{"formula": "AgAuCoGa(110) surface", "sg": "P4mm", "case": "d_slab = 8.2 Å", "xc": "optB88-vdW", "vacuum work function [eV]": 4.91}
{"formula": "MgZnCdO3", "sg": "Cm", "xc": "MACE-MPA-0 (machine-learned potential)", "bulk modulus [GPa]": 104}